FeCo3Ni2 [P3m1], (11-20) surface, 3.7 Å film
functional: r2SCAN
mean density of states in a window of roughly ±0.2 eV centred on EF: 0.781 states/eV per atom
spin polarization P close to the Fermi level: -65.48 %
maximum site-projected spin moment: 3.215 Bohr magnetons

BiSnIn (11-20) [P3m1], 8.5 Å thick film
functional: r2SCAN+SOC
remark: doubtful
mean density of states in a window of roughly ±0.2 eV centred on EF: 0.474 states/eV per atom